Computed values

| formula | space group | system | functional | remark | result |
|---|---|---|---|---|---|
| Na3OCl | Pm-3m, No. 221 | -2% biaxial strain parallel to (001) | DFT (LDA) | - | energy relative to the unstrained cell 4.864 meV/atom; mean in-plane stress, positive in tension -2.285 GPa |
| wurtzite InSb | - | applied [0001]–[11-20] shear of +1.5% | DFT-r2SCAN | - | energy relative to the unstrained cell 0.404 meV/atom; shear stress 0.252 GPa |
| In2O3 | P3121, No. 152 | -0.5% biaxial strain parallel to (11-20) | DFT-r2SCAN | - | energy relative to the unstrained cell 0.627 meV/atom; mean in-plane stress, positive in tension -1.356 GPa |
| Cu3Au5 | I4/mmm | -2.4% uniaxial strain along [110] | EAM (force field) | - | energy relative to the unstrained cell 1.786 meV/atom; uniaxial stress, positive in tension -1.637 GPa |
| ordered Ga0.25Al0.75 | C2/m, No. 12 | +1.5% biaxial strain parallel to (001) | PET-OMAD-S (machine-learned potential) | - | energy relative to the unstrained cell 2.259 meV/atom; mean in-plane stress, positive in tension 1.422 GPa |
| ordered In0.2Ga0.8Sb | R3m, No. 160 | uniaxial strain ε = -1.5% along [0001] | DFT (LDA) | - | energy relative to the unstrained cell 1.868 meV/atom; uniaxial stress, positive in tension -1.306 GPa |
| SnSSe | Cc, No. 9 | uniaxial strain ε = -1.6% along [010] | DFT-r2SCAN | - | energy relative to the unstrained cell 0.266 meV/atom; uniaxial stress, positive in tension -0.121 GPa |
| beta-SiC | - | -3% biaxial strain parallel to (110) | DFT-PBEsol | - | energy relative to the unstrained cell 34.23 meV/atom; mean in-plane stress, positive in tension -18.29 GPa |
| hexagonal close-packed Ti | - | +1.5% biaxial strain parallel to (0001) | GFN1-xTB (tight binding) | - | energy relative to the unstrained cell 7.806 meV/atom; mean in-plane stress, positive in tension 3.667 GPa |
| ordered Sn0.2Si0.8C | I-4m2, No. 119 | +1.5% biaxial strain parallel to (001) | GFN1-xTB (tight binding) | - | energy relative to the unstrained cell 5.529 meV/atom; mean in-plane stress, positive in tension 4.990 GPa |
| Fe3Co2Ni | Cmmm | +3% biaxial strain in the (001) plane, other dimensions held | EAM (force field) | doubtful: it relaxed to a cell whose proportions differ from the given one's by over 8% | energy relative to the unstrained cell 21.35 meV/atom; mean in-plane stress, positive in tension 9.532 GPa |
| InGa3Al2N6 | Cm, No. 8 | under biaxial strain of +3% in the (001) plane, other dimensions fixed | PET-OMat-S (machine-learned potential) | - | energy relative to the unstrained cell 24.49 meV/atom; mean in-plane stress, positive in tension 10.25 GPa |